Simulation summary

lanthanum iridium boride (LaIrB) in P2₁/c | DFT (r2SCAN) | phonon-limited resistivity at 300 K along the best direction in r2SCAN 50.50 μΩ cm | ratio of the highest to the lowest resistivity by direction in r2SCAN 2.69 | phonon-limited resistivity at 77 K by Ziman's formula in r2SCAN 12.10 μΩ cm | rise of the phonon-limited resistivity with temperature at 300 K 0.390 % per K | Drude lifetime of the electrons at 300 K in r2SCAN 16.8 fs | plasma energy in r2SCAN 2.01 eV
fluorite-type platinum dialuminide | DFT (r2SCAN) | phonon-limited resistivity at 300 K along the best direction in r2SCAN 6.92 μΩ cm | ratio of the highest to the lowest resistivity by direction in r2SCAN 1.00 | phonon-limited resistivity at 77 K by Ziman's formula in r2SCAN 1.00 μΩ cm | rise of the phonon-limited resistivity with temperature at 300 K in r2SCAN 0.379 % per K | Drude lifetime of the electrons at 300 K in r2SCAN 10.6 fs | plasma energy in r2SCAN 8.17 eV
Hf4Ni3CuSn4 in P-43m | DFT (r2SCAN) | phonon-limited resistivity at 300 K along the best direction in r2SCAN 22.85 μΩ cm | ratio of the highest to the lowest resistivity by direction in r2SCAN 1.00 | phonon-limited resistivity at 77 K by Ziman's formula in r2SCAN 3.31 μΩ cm | rise of the phonon-limited resistivity with temperature at 300 K in r2SCAN 0.366 % per K | Drude lifetime of the electrons at 300 K in r2SCAN 26.1 fs | plasma energy in r2SCAN 2.87 eV
KAu5 in P6/mmm | DFT (r2SCAN) | phonon-limited resistivity at 300 K along the best direction in r2SCAN 6.89 μΩ cm | ratio of the highest to the lowest resistivity by direction in r2SCAN 2.38 | phonon-limited resistivity at 77 K by Ziman's formula in r2SCAN 2.58 μΩ cm | rise of the phonon-limited resistivity with temperature at 300 K in r2SCAN 0.339 % per K | Drude lifetime of the electrons at 300 K in r2SCAN 14.0 fs | plasma energy in r2SCAN 5.58 eV
AlB2-type hafnium diboride | DFT (r2SCAN) | phonon-limited resistivity at 300 K along the best direction in r2SCAN 4.79 μΩ cm | ratio of the highest to the lowest resistivity by direction in r2SCAN 1.22 | phonon-limited resistivity at 77 K by Ziman's formula in r2SCAN 0.42 μΩ cm | rise of the phonon-limited resistivity with temperature at 300 K in r2SCAN 0.500 % per K | Drude lifetime of the electrons at 300 K in r2SCAN 41.3 fs | plasma energy in r2SCAN 4.82 eV
yttrium indium hafnium oxide (YIn₆HfO₁₂) in R-3 | DFT (r2SCAN) | phonon-limited resistivity at 300 K along the best direction in r2SCAN 28.13 μΩ cm | ratio of the highest to the lowest resistivity by direction in r2SCAN 1.22 | phonon-limited resistivity at 77 K by Ziman's formula 1.59 μΩ cm | rise of the phonon-limited resistivity with temperature at 300 K in r2SCAN 0.478 % per K | Drude lifetime of the electrons at 300 K in r2SCAN 23.3 fs | plasma energy in r2SCAN 2.57 eV
Er-Mg-Hg compound ErMgHg₂ in Fm-3m | DFT (r2SCAN) | phonon-limited resistivity at 300 K along the best direction in r2SCAN 9.78 μΩ cm | ratio of the highest to the lowest resistivity by direction in r2SCAN 1.00 | phonon-limited resistivity at 77 K by Ziman's formula in r2SCAN 2.11 μΩ cm | rise of the phonon-limited resistivity with temperature at 300 K in r2SCAN 0.343 % per K | Drude lifetime of the electrons at 300 K 13.2 fs | plasma energy in r2SCAN 6.15 eV
Ni3BeSi4 in R-3m | DFT (r2SCAN) | phonon-limited resistivity at 300 K along the best direction in r2SCAN 7.50 μΩ cm | ratio of the highest to the lowest resistivity by direction in r2SCAN 1.44 | phonon-limited resistivity at 77 K by Ziman's formula in r2SCAN 0.66 μΩ cm | rise of the phonon-limited resistivity with temperature at 300 K 0.425 % per K | Drude lifetime of the electrons at 300 K in r2SCAN 25.2 fs | plasma energy in r2SCAN 4.83 eV
dysprosium nickel copper silicide (DyNiCuSi₂) in I-4m2 | DFT (r2SCAN) | phonon-limited resistivity at 300 K along the best direction in r2SCAN 8.14 μΩ cm | ratio of the highest to the lowest resistivity by direction in r2SCAN 1.61 | phonon-limited resistivity at 77 K by Ziman's formula in r2SCAN 1.50 μΩ cm | rise of the phonon-limited resistivity with temperature at 300 K in r2SCAN 0.382 % per K | Drude lifetime of the electrons at 300 K in r2SCAN 14.7 fs | plasma energy in r2SCAN 5.54 eV
Y-Pa-Ru compound Y₂PaRu₂ in C2/c | DFT (r2SCAN) | phonon-limited resistivity at 300 K along the best direction in r2SCAN 255.62 μΩ cm | ratio of the highest to the lowest resistivity by direction in r2SCAN 1.77 | phonon-limited resistivity at 77 K by Ziman's formula in r2SCAN 68.84 μΩ cm | rise of the phonon-limited resistivity with temperature at 300 K in r2SCAN 0.345 % per K | Drude lifetime of the electrons at 300 K in r2SCAN 3.6 fs | plasma energy in r2SCAN 2.03 eV
Hf2B2C in R-3m | DFT (r2SCAN) | phonon-limited resistivity at 300 K along the best direction in r2SCAN 6.93 μΩ cm | ratio of the highest to the lowest resistivity by direction in r2SCAN 1.11 | phonon-limited resistivity at 77 K by Ziman's formula in r2SCAN 0.57 μΩ cm | rise of the phonon-limited resistivity with temperature at 300 K 0.513 % per K | Drude lifetime of the electrons at 300 K in r2SCAN 34.3 fs | plasma energy in r2SCAN 4.38 eV
Sr-Ca-Mg-Pd compound SrCaMgPd₂ in Pnma | DFT (r2SCAN) | phonon-limited resistivity at 300 K along the best direction in r2SCAN 20.04 μΩ cm | ratio of the highest to the lowest resistivity by direction in r2SCAN 1.44 | phonon-limited resistivity at 77 K by Ziman's formula in r2SCAN 4.55 μΩ cm | rise of the phonon-limited resistivity with temperature at 300 K in r2SCAN 0.349 % per K | Drude lifetime of the electrons at 300 K in r2SCAN 14.2 fs | plasma energy in r2SCAN 3.86 eV
vanadium molybdenum nitride (V₅MoN₆) in P-62m | DFT (r2SCAN) | phonon-limited resistivity at 300 K along the best direction in r2SCAN 10.97 μΩ cm | ratio of the highest to the lowest resistivity by direction in r2SCAN 1.06 | phonon-limited resistivity at 77 K by Ziman's formula 0.32 μΩ cm | rise of the phonon-limited resistivity with temperature at 300 K in r2SCAN 0.508 % per K | Drude lifetime of the electrons at 300 K in r2SCAN 59.5 fs | plasma energy in r2SCAN 2.71 eV
hafnium titanium oxide (HfTi₅O₆) in P-62m | DFT (r2SCAN) | phonon-limited resistivity at 300 K along the best direction in r2SCAN 30.83 μΩ cm | ratio of the highest to the lowest resistivity by direction in r2SCAN 1.01 | phonon-limited resistivity at 77 K by Ziman's formula in r2SCAN 2.40 μΩ cm | rise of the phonon-limited resistivity with temperature at 300 K in r2SCAN 0.445 % per K | Drude lifetime of the electrons at 300 K in r2SCAN 55.0 fs | plasma energy in r2SCAN 1.70 eV
ReMoTaCsTe₃ in P2₁/m | DFT (r2SCAN) | phonon-limited resistivity at 300 K along the best direction in r2SCAN 74.17 μΩ cm | ratio of the highest to the lowest resistivity by direction in r2SCAN 55.79 | phonon-limited resistivity at 77 K by Ziman's formula in r2SCAN 35.76 μΩ cm | rise of the phonon-limited resistivity with temperature at 300 K in r2SCAN 0.357 % per K | Drude lifetime of the electrons at 300 K in r2SCAN 10.1 fs | plasma energy in r2SCAN 1.54 eV
Sc₃As₂Te in P-3m1 | DFT (r2SCAN) | phonon-limited resistivity at 300 K along the best direction in r2SCAN 14.78 μΩ cm | ratio of the highest to the lowest resistivity by direction in r2SCAN 3.60 | phonon-limited resistivity at 77 K by Ziman's formula in r2SCAN 2.23 μΩ cm | rise of the phonon-limited resistivity with temperature at 300 K in r2SCAN 0.380 % per K | Drude lifetime of the electrons at 300 K in r2SCAN 24.3 fs | plasma energy in r2SCAN 3.22 eV
V₂CH₂ in P-3m1 | DFT (r2SCAN) | phonon-limited resistivity at 300 K along the best direction in r2SCAN 11.15 μΩ cm | ratio of the highest to the lowest resistivity by direction in r2SCAN 1.19 | phonon-limited resistivity at 77 K by Ziman's formula in r2SCAN 0.71 μΩ cm | rise of the phonon-limited resistivity with temperature at 300 K in r2SCAN 0.468 % per K | Drude lifetime of the electrons at 300 K in r2SCAN 11.4 fs | plasma energy in r2SCAN 5.87 eV
Zr-Zn compound Zr₅Zn₂ in I4/mmm | DFT (r2SCAN) | phonon-limited resistivity at 300 K along the best direction in r2SCAN 50.60 μΩ cm | ratio of the highest to the lowest resistivity by direction in r2SCAN 2.84 | phonon-limited resistivity at 77 K by Ziman's formula in r2SCAN 12.11 μΩ cm | rise of the phonon-limited resistivity with temperature at 300 K in r2SCAN 0.351 % per K | Drude lifetime of the electrons at 300 K in r2SCAN 5.2 fs | plasma energy in r2SCAN 3.81 eV
hafnium niobium boride (HfNbB₄) in P6/mmm | DFT (r2SCAN) | phonon-limited resistivity at 300 K along the best direction in r2SCAN 6.38 μΩ cm | ratio of the highest to the lowest resistivity by direction in r2SCAN 1.21 | phonon-limited resistivity at 77 K by Ziman's formula in r2SCAN 0.49 μΩ cm | rise of the phonon-limited resistivity with temperature at 300 K in r2SCAN 0.485 % per K | Drude lifetime of the electrons at 300 K in r2SCAN 14.6 fs | plasma energy in r2SCAN 7.03 eV
Ti4TaN5 in I4/m | DFT (r2SCAN) | phonon-limited resistivity at 300 K along the best direction in r2SCAN 19.97 μΩ cm | ratio of the highest to the lowest resistivity by direction in r2SCAN 1.31 | phonon-limited resistivity at 77 K by Ziman's formula in r2SCAN 2.46 μΩ cm | rise of the phonon-limited resistivity with temperature at 300 K in r2SCAN 0.406 % per K | Drude lifetime of the electrons at 300 K in r2SCAN 3.9 fs | plasma energy in r2SCAN 7.26 eV
Ti-Fe-Ru compound Ti₃Fe₂Ru in P-3m1 | DFT (r2SCAN) | phonon-limited resistivity at 300 K along the best direction in r2SCAN 6.41 μΩ cm | ratio of the highest to the lowest resistivity by direction in r2SCAN 1.01 | phonon-limited resistivity at 77 K by Ziman's formula in r2SCAN 0.53 μΩ cm | rise of the phonon-limited resistivity with temperature at 300 K in r2SCAN 0.405 % per K | Drude lifetime of the electrons at 300 K 47.9 fs | plasma energy in r2SCAN 3.97 eV
CoNiBe3 in I4mm | DFT (r2SCAN) | phonon-limited resistivity at 300 K along the best direction in r2SCAN 7.26 μΩ cm | ratio of the highest to the lowest resistivity by direction in r2SCAN 1.41 | phonon-limited resistivity at 77 K by Ziman's formula 0.63 μΩ cm | rise of the phonon-limited resistivity with temperature at 300 K in r2SCAN 0.449 % per K | Drude lifetime of the electrons at 300 K in r2SCAN 27.4 fs | plasma energy in r2SCAN 4.72 eV
lithium platinum antimonide (Li₂PtSb) in F-43m | DFT (r2SCAN) | phonon-limited resistivity at 300 K along the best direction in r2SCAN 16.60 μΩ cm | ratio of the highest to the lowest resistivity by direction in r2SCAN 1.00 | phonon-limited resistivity at 77 K by Ziman's formula 3.29 μΩ cm | rise of the phonon-limited resistivity with temperature at 300 K in r2SCAN 0.355 % per K | Drude lifetime of the electrons at 300 K in r2SCAN 7.7 fs | plasma energy in r2SCAN 6.19 eV
Pr-Ni-Zn-Al compound PrNiZnAl₃ in P-6m2 | DFT (r2SCAN) | phonon-limited resistivity at 300 K along the best direction in r2SCAN 27.33 μΩ cm | ratio of the highest to the lowest resistivity by direction in r2SCAN 1.11 | phonon-limited resistivity at 77 K by Ziman's formula in r2SCAN 5.35 μΩ cm | rise of the phonon-limited resistivity with temperature at 300 K in r2SCAN 0.358 % per K | Drude lifetime of the electrons at 300 K 11.8 fs | plasma energy in r2SCAN 3.76 eV